Simulation summary

compound & symmetry & theory & result \\
\hline
TiIrGe & Pnma, orthorhombic & r²SCAN & shear elastic modulus 82 GPa; Young's modulus (Y) 217 GPa \\
AgIn2AsSe2 & I-4m2 & HSE & theoretical E_gap 0.51 eV \\
W3MoSe8 & P-6m2 & r2SCAN+rVV10 & theoretical E_gap 1.04 eV \\
Ra₂Mn₂Bi₂O & P6₃/mmc, hexagonal & r2SCAN+rVV10 with the gap of HSE06, with independent particles & extinction coefficient k of the film at 365 nm 1.79; refractive index n of the film at 365 nm 2.61 \\